We ran MS2 on orthorhombic IrNi$_2$Au (#47) (at 1.5 GPa) and found that its density of states within about 0.2 eV of the Fermi energy is 1.012 states/eV per atom, its Fermi velocity averaged over the Fermi surface is 3.074 10⁵ m/s, its spin polarization near the Fermi level is -7.81 % and its maximum local spin moment is 0.664 Bohr magnetons.

We ran SCAN on tetragonal Ti$_4$H$_5$ (#111) ((001)-plane biaxial strain: +3%) and found that its density of states within about 0.2 eV of the Fermi energy is 0.567 states/eV per atom.

When tetragonal TaCoAgZn (#99) (at 8 GPa) is calculated with PBE, the density of states within about 0.2 eV of the Fermi energy is 0.770 states/eV per atom.

When orthorhombic Hf$_2$TiVN$_4$ (#65) (+2% biaxial strain in (001), no Poisson relaxation) is calculated with LDA, the density of states within about 0.2 eV of the Fermi energy is 0.452 states/eV per atom, the spin polarization near the Fermi level is -6.22 % and the maximum local spin moment is 1.036 Bohr magnetons.

When cubic ScTaTi$_4$ (#216) (at the lattice parameters of ScTaV$_4$) is calculated with PBE, the density of states within about 0.2 eV of the Fermi energy is 2.110 states/eV per atom, the spin polarization near the Fermi level is -0.10 % and the maximum local spin moment is 0.463 Bohr magnetons.

We ran PBEsol on tetragonal TiCoCuAl (#99) and found that its density of states within about 0.2 eV of the Fermi energy is 0.728 states/eV per atom and its Fermi velocity averaged over the Fermi surface is 2.831 10⁵ m/s.

When KHg (P-1) (+3% biaxial strain in the (001) plane) is calculated with PBEsol, the density of states within about 0.2 eV of the Fermi energy is 0.471 states/eV per atom, the E$_{strained}$ − E$_{unstrained}$ is 3.600 meV/atom and the mean in-plane stress (negative in compression) is 0.515 GPa.

When cubic Nb$_3$TaN$_4$ (#221) is calculated with revPBE (remark: doubtful), the density of states within about 0.2 eV of the Fermi energy is 0.422 states/eV per atom.

When tetragonal Hf$_3$TiN$_4$ (#139) ((001)-plane biaxial strain: +1.2%) is calculated with PBE, the density of states within about 0.2 eV of the Fermi energy is 0.366 states/eV per atom, the E$_{strained}$ − E$_{unstrained}$ is 6.044 meV/atom and the mean in-plane stress (negative in compression) is 7.120 GPa.

When η-AuSn$_4$ (#68) ((100)-plane biaxial strain: -3.6%) is calculated with r2SCAN, the density of states within about 0.2 eV of the Fermi energy is 0.384 states/eV per atom, the E$_{strained}$ − E$_{unstrained}$ is 25.59 meV/atom and the mean in-plane stress (negative in compression) is -4.822 GPa.

We ran LDA on rock-salt TiN (Fm-3m) (-1% uniaxial strain along [110]) and found that its density of states within about 0.2 eV of the Fermi energy is 0.403 states/eV per atom and its Fermi velocity averaged over the Fermi surface is 7.263 10⁵ m/s.

We ran LDA on trigonal TaNbVN$_3$ (#156) (+3% strain along the [0001] axis, no transverse cell relaxation) (remark: doubtful) and found that its density of states within about 0.2 eV of the Fermi energy is 0.099 states/eV per atom.